DFT results

| Crystal | System | Theory | Remark | Stable charge with the Fermi level at the VBM of amorphous HfO2 [e] | Stable charge with the Fermi level at the CBM of amorphous HfO2 [e] |
|---|---|---|---|---|---|
| near-interface oxygen vacancy in a-HfO₂/a-Al₂O₃ | 4.1 Å into the amorphous Al2O3 from interface 1, at a site bonded to 3 Al | HSE06 | one site in one model; shallow levels aren't counted; a nearby site is lower; a lower state of another sort isn't counted; a lower structure may be missing | 2 | 0.00 |
| O vacancy with added NH near the a-HfO₂/a-SiO₂ interface | 5.5 Å into the amorphous SiO2 from interface 1 | HSE06 | one site in one model; shallow levels aren't counted | 2 | 0.00 |